First-principles data

With r2SCAN, we obtain for the Mg-Zr-Zn compound MgZrZn [No. 129] (+3.6% (001) biaxial strain, out-of-plane dimension fixed) a lowest optical phonon at the zone centre (negative if imaginary) of 73.60 cm⁻¹.